DFT results

formula & space group & system & theory & remark & result \\
\hline
Zn3SeTe2 & Pmm2 & - & PBEsol & - & bulk modulus K 54 GPa \\
Al3CuNiPt & Amm2 & - & PBEsol & - & lowest optical phonon frequency at Γ (imaginary shown as negative) 106.5 1/cm \\
Pd2Pt & Cmcm & - & rev-vdW-DF2 & - & average DOS within approximately ±0.2 eV of the Fermi level 1.976 states/eV per atom \\
magnesium methanide & Fm-3m & - & r2SCAN & without LO-TO splitting & ω_max(Γ) 415 1/cm \\
Ca3SeC3 & Cmmm & - & PBEsol & - & bulk modulus K 59 GPa \\
Ag6Au2Te3Se & R3 & - & PBEsol & doubtful: the gap is so narrow that the bands may be crossed or inverted & calculated bandgap energy 0.12 eV \\
PdO2F & C222_1 & - & HSE06 & - & average DOS within approximately ±0.2 eV of the Fermi level 0.416 states/eV per atom \\
ordered W0.5Mo0.5O3 & R3m & under uniaxial strain of -1% in the [0001] direction & MS2 & - & calculated bandgap energy 2.35 eV \\